Calculated properties

According to a mean-field microkinetic model on rev-vdW-DF2 (worse than guessing on published processes), thermal ALD cycle NiCl2/purge/HI/purge/H2/purge for Ni growth on Ni(111) (doses: 10 Pa for 2 s then 100 Pa for 10 s then 100 Pa for 10 s, with 5 s purges) (remark: this model missed its lab check; growth may be false or begin too cold, as the functionals may put it too far downhill; by-products leave only because the model's crowding weakens their binding; unlimited, CVD-like growth from an endless supply of gas) has a net growth per cycle (GPC) of Ni at 400 °C of 3.5 atoms/nm². At the HSE06 on r2SCAN geometries level, a Ga atom (bonded to 5 O; 3.77 Å from the defect) at interstitial H (charge -1; as a hydroxyl; nearest metals Zn at 2.5 Å, Zn at 2.5 Å, In at 2.7 Å, Ga at 2.7 Å and Zn at 3.2 Å) in amorphous In-Ga-Zn oxide (In:Ga:Zn = 2:1:3) (remark: such values missed their lab check; a learned potential made the glass; it may ionize in a larger cell; metals trap two of the electrons, and in HSE06 such forms are almost never as stable as charge +1) shows a ⁷¹Ga C_Q of 6.6 MHz. According to r2SCAN + a Boltzmann size-effect model, GaPtSc (Pnma) ((101) top surface, current along [010], single crystal with fully diffuse surfaces) (remark: not checked against measurements; its bulk resistivity comes from a calculation that missed its lab check) has a 295 K resistivity of a 5 nm-thick film of 40.3 uOhm cm, a 295 K resistivity of a 10 nm-thick film of 33.6 uOhm cm and a 295 K resistivity of a 20 nm-thick film of 30.2 uOhm cm. According to BEEF-vdW on rev-vdW-DF2 geometries, an ordered monolayer of the alcohol C12H26O (R-OH → RO* + ½ H2, R = dodecyl) on adsorbate-free TiN(100) (4.48 molecules per nm², 2 per cell) (remark: this kind of calculation missed its lab check; such changes were mostly too negative) has a work function shift ΔΦ on coating of 0.23 eV. According to ωB97M-V/SMD//B3LYP-D4, Si–N bond scission in SiF3-N(CH3)SiH3, a molecular model of SiCN, via acidic hydrolysis with H3O⁺ in water (3 further explicit waters, etchant at 1 mol/L, associative path) (remark: this method missed its lab check; ωB97M-V's Si-N barriers are far below those from measured etch rates) has an overall free-energy barrier ΔG‡ (25 °C, largest climb from the reactants or any earlier minimum) of 62.1 kJ/mol, a decadic logarithm of the Eyring–Polanyi rate per bond in s⁻¹ at 25 °C with etchant at 1 mol dm⁻³ of 1.9 and a log_10 of the second-order transition-state theory rate constant per bond in M⁻¹ s⁻¹ (25 °C, dilute limit) of 1.9. According to PBEsol ΔSCF on r2SCAN geometries, Be on Si's site next to Sc on Si's site in 4H-SiC (P63mc) (4H polytype, charge -1, on the Si site with 4 C at 1.88 to 1.89 Å, atom: Be with 4 C at 1.77 to 2.08 Å, part of the defect) (remark: such values missed their lab check, which had only other elements; HSE06 may give another structure) has a Be 1s XPS chemical shift vs. Be on the Si site (q = -2) of 0.66 eV. According to r²SCAN, near-interface H interstitial in the o-HfO2(100)/a-SiO2 stack (6.1 Å into the orthorhombic HfO2 from interface 2, bonded to 1 O at charge +1, bonded to 2 Hf at charge -1, Fermi level at the VBM of orthorhombic HfO2, against H2 molecules) (remark: one site in one model; its depth differs with its charge; not checked against measurements) has an E^f (q = +1) of -1.96 eV. At the r2SCAN+rVV10 level, the band of the Hf-Cl stretch of Cl bonded to Hf (one mode per cell) at the reacting site after the step Zn-O-H* + HfCl4 → Zn-O-HfCl3* + HCl (earlier: ZnMe2 binds at O-H and loses Me as CH4, then H2O replaces the grafted group's Me with OH, releasing CH4) on OH-terminated α-cristobalite SiO2(101) with 4.9 single Si-OH groups per nm² (1.6 nm² cell) (remark: the product may have lower forms; less sure, as it couples to atoms that were held) shows a contribution of the assigned motion to the band of 67 %.